Computed values

- Rb2Sc2F4BrCl3 (I4mm): HSE calculated band gap 5.64 eV
- monoclinic calcium dioxide (C2/c), +3% uniaxial strain along [010]: DD-RSH-CAM calculated smallest direct gap 7.998 eV